DFT results

At the PBEsol level, Mo1 Ru5 [Cmmm] shows a density of electronic states g(E) within roughly 0.2 eV on either side of the Fermi level of 1.080 states/eV per atom, a modulus of rigidity (Hill average) of 172.7 GPa, a Young's modulus E in the Hill approximation of 441.1 GPa, a Hill-averaged Poisson ratio of 0.277, a speed of sound (longitudinal, polycrystalline) of 6.788 km s⁻¹ and a S-wave velocity of the polycrystalline material of 3.769 km s⁻¹.

At the LDA level, Cd4 Fe5 Mn1 [P4/mmm] shows a density of electronic states g(E) within roughly 0.2 eV on either side of the Fermi level of 0.825 states/eV per atom, a spin polarization ratio near the Fermi energy of -30.11 %, a modulus of rigidity (Hill average) of 62.41 GPa, a Young's modulus E in the Hill approximation of 165.9 GPa, a second-order elastic constant C$_{11}$ of 299.4 GPa and a second-order elastic constant C$_{12}$ of 69.69 GPa.

At the PBEsol level, CoPtIr2Si4 [Pm] shows a density of electronic states g(E) within roughly 0.2 eV on either side of the Fermi level of 0.257 states/eV per atom.

At the r2SCAN level, BaLaTi2N5 [P4/mmm] (+1.5% uniaxial strain along [001]) shows a density of electronic states g(E) within roughly 0.2 eV on either side of the Fermi level of 0.570 states/eV per atom, an energy relative to the unstrained structure of 1.820 meV per atom and a longitudinal stress in uniaxial tension (+) or compression (−) of 2.877 GPa.

According to r2SCAN+SOC, Ag1 Au3 In2 Sn3 [P3m1] (+6.75% shear strain between [11-20] and [0001]) (remark: doubtful) has a density of electronic states g(E) within roughly 0.2 eV on either side of the Fermi level of 0.308 states/eV per atom.

At the TASK level, Pd2Ni3GeSi3 [Amm2] (remark: doubtful) shows a density of electronic states g(E) within roughly 0.2 eV on either side of the Fermi level of 0.302 states/eV per atom.

According to PBEsol, Al8 Nb1 [I4/mmm] has a density of electronic states g(E) within roughly 0.2 eV on either side of the Fermi level of 0.587 states/eV per atom.

According to HSE06, Ag1 Al1 Pt1 Rh1 [F$\bar{4}$3m] (at 5 GPa) has a density of electronic states g(E) within roughly 0.2 eV on either side of the Fermi level of 0.381 states/eV per atom and a mean Fermi velocity ⟨v$_F$⟩ of 6.660 10⁵ m/s.